Calculated properties

With GLLB-SC, we obtain for ordered Ge0.1875Si0.8125 (Cm, #8) (+0.8% biaxial strain in the (001) plane) a hole eff. mass (directional harmonic avg.) of 0.212 mₑ.

With DFT-PBE, we obtain for defect chalcopyrite ZnGa2Te4 (I-4) a hole eff. mass (directional harmonic avg.) of 0.208 mₑ.